With PBEsol, we obtain for the band of the scissor of CH2 bonded to C and Ru (mixed with the C-C stretch of CH2 bonded to C and Ru; 2 modes per cell) at the reacting site after the step Ru(dmbd)(CO)3 → Ru(dmbd)(CO)2* + CO* (dmbd = 2,3-dimethylbutadiene) on clean Mo(110) (cell area 1.1 nm²) (remark: such values missed their lab check in r2SCAN+rVV10; the product may have lower forms) an intensity-weighted ⟨ν̃_harm⟩ of 1442 cm⁻¹.

With r2SCAN+rVV10, we obtain for the band of the rock of CH3 bonded to Si (mixed with the Si-O stretch of OH bonded to Si; the highest in wavenumber of 3 such; 3 modes per cell) at the reacting site after the step O-H* + SiMe3(NMe2) → O-SiMe3* + HNMe2 on 4H-SiC(0001) with 1 ML of OH atop the surface Si atoms (cell area 1.0 nm²) (remark: an idealized termination; the product may have lower forms) an intensity-weighted ⟨ν̃_harm⟩ of 851 cm⁻¹.